Q: What does r2SCAN+rVV10 give for trigonal AgPa₃O₈ (space group P3̄m1)?
A: The atomic volume is 13.5 Å^3/atom.

Q: What does r2SCAN+rVV10 give for BaSrBi6 (space group Fm-3m)?
A: The net magnetization is 0.00 μB per atom.

Q: What does band alignment in G0W0 (on r2SCAN's bands) give for a (0001) slab of rhombohedral Rb₂BaCr₂O₈ (space group R3̄m)?
A: The G0W0 ionization potential of the most stable surface is 6.64 eV and the E_vac − E_CBM (G0W0, most stable face) is 1.02 eV.

Task: estimate the PBEsol result for cubic Ta₄C₃N (space group Pm3̄m).
Answer: formation energy -0.78 eV per atom

Q: What does r2SCAN give for cubic CuAlCr₄Te₈ (space group F4̄3m) (remark: the magnetic order is undecided)?
A: The net magnetization is 0.00 μB per atom.

Q: What does r2SCAN give for monoclinic Na₅TlCo₂Hf₂V₆O₂₄ (space group C2/c)?
A: The net magnetization is 0.15 μB per atom.

Q: What does r2SCAN give for a helium interstitial defect (Heᵢ) in monoclinic Sc₆Hf₄C₈Bi (space group P2/m)?
A: The E_b of one added He atom is -0.89 eV, the relaxation volume Ω_rel of an interstitial helium atom is 2.8 Å³ and the difference in total cell magnetic moment (with minus without one interstitial He atom) is -0.88 μB.

Q: What does r2SCAN give for orthorhombic TiNi₁₄Si (space group Amm2)?
A: The bulk modulus B_0 is 209 GPa.

Task: estimate the r2SCAN+rVV10 result for CsTa7Mo2N10 (space group P-6m2).
Answer: shear modulus 178 GPa and E 445 GPa

Task: estimate the r2SCAN+rVV10 result for In4SeS4 (space group Cm).
Answer: atomic volume 24.8 Å^3/atom

Q: What does r2SCAN give for triclinic ordered Hf₀.₇₅Ti₀.₂₅O₂ (space group P1̄)?
A: The ρ_calc is 8.82 g/cm³, the E_compound − E_competing phases is 29 meV/atom and the crystal binding energy relative to isolated atoms is 7.53 eV per atom.

Q: What does r2SCAN give for orthorhombic Zr₆Fe₆Si₂P₄H (space group Amm2) (spin polarization neglected)?
A: The atomic volume is 13.4 Å^3/atom.

Task: estimate the r2SCAN+rVV10 result for orthorhombic ordered Sn₀.₁₂₅Ge₀.₅Si₀.₃₇₅ (space group Amm2).
Answer: bulk modulus B_0 77 GPa

Task: estimate the r2SCANh result for OsW23N48 (space group C222).
Answer: formation energy -0.19 eV per atom

Task: estimate the r2SCAN+rVV10 result for rhombohedral CdIn₂Se₃S (space group R3̄m).
Answer: atomic volume 25.4 Å^3/atom

Q: What does r2SCAN give for trigonal Hf₆Hg₅C₅ (space group P3̄m1)?
A: The average surface energy γ_avg of the Wulff particle is 0.83 J/m², the surface area fraction of the dominant form on the equilibrium crystal shape is 60 %, the particle flatness (Wulff model) is 2.94, the elongation of the equilibrium crystal shape is 1, the Wulff crystal sphericity is 0.72 and the energy of formation of a 5 nm nanocrystal is -0.571 eV per atom.

Q: What does r2SCAN+rVV10 give for orthorhombic Rb₂PtSe₂ (space group Immm)?
A: The ρ_calc is 6.06 g/cm³, the E_compound − E_competing phases is -93 meV/atom and the crystal binding energy relative to isolated atoms is 3.69 eV per atom.

Q: What does a learned potential, on slabs that it relaxed and DFT didn't give for galena (lead sulphide) (space group Fm3̄m)?
A: The average surface energy of the equilibrium crystal shape from slabs relaxed with a machine-learned potential rather than DFT is 0.42 J/m², the area fraction of the dominant facet family in the Wulff shape (MLIP-relaxed slabs, no DFT relaxation) is 56 %, the flatness of the equilibrium crystal shape from slabs relaxed with a machine-learning potential rather than DFT is 1, the Wulff shape elongation (MLIP-relaxed slabs, no DFT relaxation) is 1 and the equilibrium morphology sphericity (slabs optimised by ML potential, not by DFT) is 0.95.

Task: estimate the r2SCAN result for a (132) slab of orthorhombic Ti₃Ru₆AlSi₂ (space group Immm).
Answer: work function φ 4.58 eV

Q: What does r2SCAN give for hexagonal TiMoGe₄ (space group P6₂22)?
A: The formation energy is -0.24 eV per atom.

Task: estimate the r2SCAN result for rhombohedral Hf₃Cd₂N₂ (space group R3̄m).
Answer: ρ_calc 11.82 g/cm³, E_compound − E_competing phases 59 meV/atom, crystal binding energy relative to isolated atoms 5.49 eV per atom and DOS(E_F) 0.43 per eV per atom

Task: estimate the r2SCAN result for rhombohedral Nb₃Fe₃Al₂ (space group R3̄m).
Answer: formation energy -0.22 eV per atom

Task: estimate the r2SCAN result for orthorhombic PN₂H (phosphorus nitride imide) (space group P2₁2₁2₁).
Answer: ρ_calc 2.57 g/cm³, E_compound − E_competing phases -52 meV/atom and crystal binding energy relative to isolated atoms 4.30 eV per atom

Task: estimate the Slack's formula on r2SCAN+rVV10's elastic constants result for β-strontium carbodiimide (space group R3̄m).
Answer: lattice thermal conductivity at 300 K from the Slack model 0.2 W m-1 K-1

As measured, AlAsO4 (trigonal, P3121) has a density of 3.25 g/cm³ (298 K).
Q: What does r2SCAN+rVV10 give for rhombohedral AlAsO₄ (aluminium arsenate) (space group R3̄)?
A: The ρ_calc is 4.13 g/cm³, the E_compound − E_competing phases is 184 meV/atom and the crystal binding energy relative to isolated atoms is 5.09 eV per atom.

Q: What does HSE06 give for tetragonal Li₄Ca₂Cu₆As₄S₁₃ (space group I4̄2m)?
A: The calculated minimum vertical gap between the valence and conduction bands is 2.61 eV, the ρ_calc is 3.19 g/cm³ and the E_compound − E_competing phases is 43 meV/atom.

Q: What does r2SCAN+rVV10 give for Sr2Ag2SeSF2 (space group Pmma)?
A: The formation energy is -2.29 eV per atom.

Task: estimate the r2SCAN result for trigonal Gd₄Bi₂O₉ (space group P3̄m1).
Answer: calculated electronic band gap 1.83 eV

Task: estimate the r2SCAN result for tetragonal MgTiVO₄ (space group P4₁22).
Answer: highest magnetic moment on any atom 1.89 μB, magnetization 0.00 T and magnetic energy difference ΔE = E_other − E_FM (lowest-energy other order) -122 meV per magnetic atom

Q: What does r2SCAN+U give for NaNi2Al2Ge2SbO12 (space group C2)?
A: The ρ_calc is 4.51 g/cm³ and the E_compound − E_competing phases is 39 meV/atom.

Q: What does r2SCAN+rVV10 give for rhombohedral CsSn₇Se₁₄ (space group R3̄)?
A: The shear modulus is 8 GPa and the E is 20 GPa.

Q: What does r2SCAN+rVV10 give for monoclinic Cs₇AsTe₂ (space group P2₁/m)?
A: The net magnetization is 0.00 μB per atom.